Calculated properties

the gas-phase ligand exchange InHF2 + AlH3 → InH2F + AlH2F was studied in PBE0-D3(BJ)//ωB97X-D3(BJ) (remark: not checked against measurements), where its heat of reaction ΔH at 298 K equals -132.0 kJ/mol.

An O atom (bonded to 4 Zn; 2.51 Å from the defect) at interstitial H (charge +1; as a hydroxyl; nearest metals In at 2.5 Å, Zn at 2.6 Å, In at 2.6 Å, Zn at 2.7 Å and Zn at 2.8 Å) in non-crystalline In–Ga–Zn oxide with [In]:[Ga]:[Zn] = 2:1:3 was studied in LAK on r2SCAN geometries (remark: such values missed their lab check; a learned potential made the glass), where its C_Q(¹⁷O) equals -2.20 MHz.